We ran DFT-r2SCAN on SrTiN2 in P4/nmm and found that its shear modulus G is 56 GPa and its Young's modulus is 148 GPa.

When LiNbO3-type zinc metastannate in No. 161 is calculated with AFQMC on the volume (with the RPA's size correction), the auxiliary-field QMC bulk modulus B is 190 GPa, the AFQMC equilibrium volume is 11.18 Å³ per atom and the relative AFQMC correction to the equilibrium volume is -0.5 %.

When a (100) slab of tetragonal Ca3Al2O6 (tricalcium aluminate) in No. 139 is calculated with DFT-r2SCAN, the surface formation energy is 1.12 J/m2.

When the (40-1) surface of SiClF3 in P21 is calculated with r²SCAN+rVV10, the surface formation energy is 0.10 J/m2.

We ran DFT-r2SCAN on Th2Pt4P3 in I-4m2 and found that its ΔEf is -1.17 eV atom⁻¹.

When tetragonal OSr2Te in No. 129 is calculated with DFT-HSE06, the ΔEf is -2.12 eV atom⁻¹.

We ran DFT-r2SCAN on orthorhombic AsNbNi in No. 62 and found that its minimum plasma frequency over all directions is 1.96 eV, its largest principal plasma frequency is 2.16 eV, its a-axis plasma frequency is 2.16 eV, its plasma frequency along the b axis is 1.96 eV, its ħω_p,c is 2.16 eV and its square root of the Fermi-surface average of v_F² is 4.20 10⁵ m/s.

We ran r²SCAN+U on triclinic Fe9O24Ti7 in No. 1 (remark: the magnetic order is undecided) and found that its highest magnetic moment on any atom is 3.93 Bohr magnetons, its saturation magnetic polarisation Js is 0.77 T and its energy gain of the FM state over the most stable alternative spin configuration is -32 meV per magnetic atom.

When orthorhombic Al2GeMgN4 in No. 31 is calculated with DFT-HSE06, the net spin moment is 0.00 μB per atom.

We ran GW (G₀W₀@HSE06) on orthorhombic distrontium silicide (start: HSE06) and found that its computed energy gap is 1.01 eV.

When monoclinic C5NbTi5 in No. 12 is calculated with DFT-r2SCAN, the shear modulus G is 167 GPa and the Young's modulus is 406 GPa.

We ran DFT-r2SCAN on orthorhombic Cu13Li3 in No. 38 and found that its mean atomic volume is 11.6 Å³ per atom.